{"formula": "Rb₄NaLu₃Ta₂O₁₂", "sg": "P2, monoclinic", "xc": "r2SCANh", "volume [A^3/atom]": 16.7}
{"formula": "Na3Ca4(N3)3F8", "sg": "C2/m", "xc": "r2SCANh", "calculated minimum vertical gap between the valence and conduction bands [eV]": 5.61, "density [g/cm3]": 2.49, "E_compound − E_competing phases [meV per atom]": 46}
{"formula": "KMn₂HTe₂", "sg": "Pmmn, orthorhombic", "xc": "r2SCAN+rVV10", "shear elastic modulus [GPa]": 11, "Young's modulus of elasticity [GPa]": 28}
{"formula": "ZnBe₃Se₄", "sg": "P4̄3m, cubic", "xc": "DFT-r2SCAN", "formation enthalpy [eV per atom]": -0.89}